Calculated properties

Crystal, Symmetry, Theory, Result
ordered Hg0.5Cd0.5Se, P3m1, r2SCAN+rVV10, mean Bader basin volume V_Bader of Hg 27.1 Å³; mean Bader basin volume V_Bader of Cd 22.3 Å³; mean Bader basin volume V_Bader of Se 32.8 Å³
K1 Na1 O6 V2, C2/c, r2SCAN meta-GGA, bulk modulus K 39 GPa
Al2 Cr1 Cu1, P4/mmm, r2SCAN meta-GGA, ρ × λ (worst axis) 17.7 ×10⁻¹⁶ Ω m²
Ge1 Te5 Y5, C2/m, r2SCAN+rVV10, formation energy per atom -1.60 eV per atom